DFT results

Q: What does DFT (r2SCAN) give for intermetallic Mg4LaAl3 in P4/mmm?
A: The atomic volume is 24.1 A^3/atom.